DFT results

r2SCAN on HSE06 geometries run on MgO, nearest-neighbor Na_Mg–Na_Mg pair, charge 0, spin 1, about D2h symmetry, nucleus: O with 4 Mg at 2.05 to 2.19 Å and 2 Na at 2.30 Å, with the most spin, mean of 2 alike (remark: HSE06, which gave the structure, may spread the hole too far) finished: nuclear quadrupole coupling constant of ¹⁷O = -9.47 MHz, Voronoi spin population of the atom = 0.509 electrons
PBEsol on HSE06 geometries run on HfZrO4 [Pc], Si on Hf's site next to Ta on Hf's site, polar orthorhombic phase, Hf and Zr in alternate (001) planes, charge 0, spin 1/2, about C1 symmetry, nucleus: O with 1 Ta at 2.10 Å, 2 Zr at 2.15 to 2.20 Å and 1 Hf at 2.26 Å, 2.1 Å from the atom with the most spin (remark: this charge is never the stable one; the sign means little, as η is near 1) finished: nuclear quadrupole coupling constant of ¹⁷O = 0.82 MHz
r2SCAN on HSE06 geometries run on bixbyite Y2O3, nearest-neighbor Ge_Y–V_Y pair, charge -1, spin 1/2, on the Y site with 6 O at a mean 2.28 Å and the Y site with 6 O at a mean 2.28 Å, about C1 symmetry, nucleus: O with 1 Ge at 1.81 Å and 3 Y at 2.42 to 2.50 Å, 2.89 Å from the atom with the most spin (remark: this charge is never the stable one) finished: nuclear quadrupole coupling constant of ¹⁷O = -4.92 MHz, Voronoi spin population of the atom = 0.021 electrons
r2SCAN on HSE06 geometries run on monoclinic ZrO2, Ir_Zr, charge +1, spin 1, about C1 symmetry, nucleus: O with 1 Ir at 1.85 Å and 2 Zr at 2.18 to 2.27 Å, 1.85 Å from the atom with the most spin (remark: the ground state is unsure) finished: nuclear quadrupole coupling constant of ¹⁷O = -4.16 MHz, Voronoi spin population of the atom = 0.306 electrons
r2SCAN on HSE06 geometries run on wurtzite ZnO [P63mc], N on O's site next to Na on Zn's site, charge -1, spin 1/2, about C3v symmetry, nucleus: O with 3 Zn at 1.91 to 1.92 Å and 1 Na at 2.17 Å, 3.6 Å from the atom with the most spin, mean of 3 alike finished: nuclear quadrupole coupling constant of ¹⁷O = 3.91 MHz, Voronoi spin population of the atom = 0.004 electrons
r2SCAN on HSE06 geometries run on rutile (TiO2), Co_Ti, charge -1, spin 2, about D2h symmetry, nucleus: O with 2 Ti at 1.93 to 1.94 Å and 1 Co at 1.97 Å, 1.97 Å from the atom with the most spin, mean of 2 alike (remark: the ground state is unsure) finished: nuclear quadrupole coupling constant of ¹⁷O = -2.46 MHz, Voronoi spin population of the atom = 0.138 electrons
HSE06 run on polar orthorhombic HfO2 [Pca2_1, orthorhombic], W_Hf, charge -3, spin 1/2, about C1 symmetry, nucleus: O with 1 W at 2.03 Å and 3 Hf at 2.04 to 2.86 Å, 2.03 Å from the atom with the most spin (remark: the electron may be partly the host's own; the sign means little, as η is near 1) finished: nuclear quadrupole coupling constant of ¹⁷O = -2.78 MHz, asymmetry parameter η = 0.91
r2SCAN on HSE06 geometries run on α-Al2O3 [R-3c, rhombohedral], nearest-neighbor N_O–Si_Al pair, charge +1, spin 1/2, about C1 symmetry, nucleus: O with 1 Si at 1.77 Å and 3 Al at 1.91 to 2.09 Å, 2.7 Å from the atom with the most spin finished: nuclear quadrupole coupling constant of ¹⁷O = -3.79 MHz, Voronoi spin population of the atom = 0.017 electrons
r2SCAN on HSE06 geometries run on A-type La2O3, nearest-neighbor Ge_La–N_O pair, charge +3, spin 1/2, on the O site with 4 La at a mean 2.39 Å, about C1 symmetry, nucleus: O with 1 N at 1.35 Å and 5 La at 2.76 to 3.17 Å, 1.35 Å from the atom with the most spin finished: nuclear quadrupole coupling constant of ¹⁷O = -11.2 MHz, Voronoi spin population of the atom = 0.291 electrons
r2SCAN on HSE06 geometries run on β-Ga2O3 [C2/m, monoclinic], Cd_Ga, charge 0, spin 1/2, on the Ga site with 6 O at a mean 2.00 Å, about C1 symmetry, nucleus: O with 2 Ga at 1.88 to 2.02 Å and 1 Cd at 2.17 Å, with the most spin finished: nuclear quadrupole coupling constant of ¹⁷O = -6.49 MHz, Voronoi spin population of the atom = 0.392 electrons
r2SCAN on HSE06 geometries run on argutite (GeO2), nearest-neighbor As_Ge–V_Ge pair, charge -2, spin 1/2, about C1 symmetry, nucleus: O with 3 Ge at 1.87 to 1.92 Å, 2.65 Å from the atom with the most spin finished: nuclear quadrupole coupling constant of ¹⁷O = 7.28 MHz, Voronoi spin population of the atom = 0.025 electrons
r2SCAN on HSE06 geometries run on α-quartz SiO2 [P3221], Sn on Si's site next to interstitial Na, charge 0, spin 1/2, about C1 symmetry, nucleus: O with 1 Si at 1.60 Å, 1 Sn at 2.05 Å and 1 Na at 2.42 Å, 2.05 Å from the atom with the most spin finished: nuclear quadrupole coupling constant of ¹⁷O = 3.92 MHz, Voronoi spin population of the atom = 0.168 electrons